According to DFT-r2SCAN, Ti₃TaNi₁₂ (Im-3m) has a V/N of 12 Å³ per atom.

According to DFT-r2SCAN, TaRu8Rh19 (P3m1) has a V/N of 14 Å³ per atom.